formula  theory  result
monoclinic Cu3SbS3  DFT (r2SCAN)  binding energy of a hydrogen-like acceptor 92.1 meV; orbital radius of a hydrogen-like acceptor 6.4 Å; static permittivity that screens a point charge 12.1
chalcopyrite cadmium silicon phosphide  DFT (r2SCAN)  binding energy of a hydrogen-like acceptor 35.0 meV; binding energy of a hydrogen-like donor 35.0 meV; orbital radius of a hydrogen-like donor 16.9 Å; static permittivity that screens a point charge 12.1